compound; symmetry; method; remark; formation energy [eV per atom]
TaIr3; #59; OFR2; -; -0.6
Y2NiGa; #123; MACE-MPA-0 (machine-learned potential); -; -0.5
Nb4Zn3; #191; DFT-r2SCAN; -; -0.2
LiBrF6; #166; DFT-r2SCAN; -; -1.4
Pb4MnSe4Te; #82; PET-OMat-S (machine-learned potential); -; -0.4
SrMnInP; P4/nmm; PET-OMat-S (machine-learned potential); -; -0.5
Hf5TaVC3; #156; DFT-r2SCAN; -; -0.5
TiTa2Mo; #225; LAK; -; 0.0
Mo2RuNiSi2; #216; MACE-MPA-0 (machine-learned potential); -; -0.1
TiNiSi3; #65; AM05; doubtful: it includes the strain energy of another functional's geometry; -0.5
RuNi3Si2; #187; DFT-PBEsol; -; -0.5
Cu2CdSiS4; Ama2; MACE-MPA-0 (machine-learned potential); -; -0.4
HfRhCuZn; I-4m2; DFT (LDA); doubtful: it includes the strain energy of another functional's geometry; -0.4
HfTiCo2Ge4; #99; DFT-HSE06; -; -0.3
Ti3WAl2; #123; DFT (LDA); -; -0.3
As2TeO6; #64; DFT (LDA); doubtful: it includes the strain energy of another functional's geometry; -1.3